When AuAgRh$_{2}$Mg$_{4}$ [R-3m] is calculated with r2SCAN, the shortest Mg–Au bond length is 2.74 Å, the shortest Mg–Rh bond length is 2.74 Å and the shortest Mg–Ag bond length is 2.75 Å.
We ran r2SCAN on Sn$_{3}$Fe [Cmce] and found that its Fe–Fe nearest-neighbor distance is 2.55 Å and its shortest Fe–Sn bond length is 2.74 Å.
When NbHfCrO$_{6}$ [P4$_{2}$nm] is calculated with r2SCAN+U, the shortest Nb–O bond length is 1.97 Å, the shortest Cr–O bond length is 1.99 Å and the shortest Hf–O bond length is 2.05 Å.
When Bi25FeO39 [R3] is calculated with r2SCAN+U, the shortest Fe–O bond length is 1.89 Å and the shortest Bi–O bond length is 2.06 Å.